Simulation summary

Within r²SCAN+rVV10, FeAs4 [C2/m] (remark: doubtful: it includes the strain energy of another functional's geometry) is found to have a ΔE_f of -0.09 eV/atom.